the ScRhAs(0001) surface [No. 189] (Sc₃As-terminated, with Rh₃As₂ beneath) was studied in r²SCAN, where its vacuum work function equals 3.97 eV.